Computed values

Crystal & System & Functional & Remark & Result \\
\hline
nitrogen substituting for oxygen in amorphous InGaZnO$_4$ & O site, originally CN = 3 with r(O–Ga) = 1.85, 1.86 Å and r(O–Zn) = 2.11 Å, E$_C$ − E$_F$ = 0, w.r.t. ½N$_2$ and ½O$_2$ & DD-PBE0 & a learned potential made the glass; not checked against measurements, and a related check on crystals missed; a single hole may be bound too weakly; one site in one model & energy required to form the defect in charge state 0 4.53 eV \\
Ru(acac)(CO)2 adsorbed on Ru(0001) precovered with 15.7 Si per nm² & 1.59 nm² cell, acac: acetylacetonate & rev-vdW-DF2 & this method missed its lab check on clean surfaces; the search may have missed a lower arrangement of the layer & energy of formation from Ru(s), CH$_4$(g), H$_2$O(g) and H$_2$(g) 6.40 eV \\
CHCO adsorbate on Mo(110) & - & optB88-vdW//rev-vdW-DF2 & the same calculation in rev-vdW-DF2 missed its lab check & formation energy (gas-phase references: CH$_4$, H$_2$O, H$_2$) 1.19 eV \\